| crystal | symmetry | case | functional | V/N [Å3/atom] |
|---|---|---|---|---|
| Cs2PbCl2At2 | I4/mmm, #139 | uniaxial strain ∥ [110]: -2% | PET-MAD-S 1.6 (machine-learned potential) | 45.2 |
| KRbS | P42/mmc, #131 | - | PET-OMAD-S (machine-learned potential) | 35.4 |
| Ga3In2S2 | R-3m, #166 | - | DFT-r2SCAN | 20.5 |
| IBrCl2 | P-1, #2 | P = 2 GPa | MACE-MPA-0+D3(BJ) (machine-learned potential) | 28.3 |